DFT results

Q: What does PBEsol give for GaPd<sub>5</sub>Pt<sub>6</sub> in Immm, orthorhombic?
A: The E<sub>form</sub> is -0.2 eV/atom.

Task: estimate the PET-OMAD-S (machine-learned potential) result for Rh<sub>2</sub>Sn<sub>2</sub>Sr in P4/nmm, tetragonal.
Answer: E<sub>form</sub> -0.6 eV/atom

Q: What does r2SCAN give for SiTaZr in I4/mmm, tetragonal?
A: The E<sub>form</sub> is -0.8 eV/atom.

Task: estimate the PET-OMat-S (machine-learned potential) result for AlCu<sub>2</sub>NiTe<sub>4</sub> in I-42m, tetragonal.
Answer: E<sub>form</sub> -0.2 eV/atom